Computed values

1. S diffusion along the coincidence interface of Mo(110) with Ti-terminated TiN(111), matched at 14:13 surface cells, rotated by 0.8°, TiN strained by 0.2% and -2.7%: r2SCAN meta-GGA (remark: this method missed its lab check; an idealized interface) energy of substitutional S relative to the lowest-energy S configuration there 0.00 eV, S interstitial(cy) energy relative to the S ground-state configuration there 0.00 eV